| crystal | symmetry | case | theory | calculated band gap [eV] |
|---|---|---|---|---|
| B<sub>2</sub>AlN<sub>3</sub> | No. 119 | (100) facet, slab thickness = 6.8 Å | PBE0@PBE | 3.57 |